DFT results

| formula | symmetry | method | frequency of the lowest Γ-point optical mode (negative values denote imaginary frequencies) [cm^-1] |
|---|---|---|---|
| tetragonal Fe$_5$Pt$_4$Co | #123 | EAM (force field) | 44.10 |
| Pd2AgSn | P4/mmm | PBEsol | 97.69 |
| orthorhombic Fe$_4$PtPdNi$_2$ | #65 | EAM (force field) | 103.3 |
| tetragonal BaPt$_3$Si | #129 | PBEsol | 62.64 |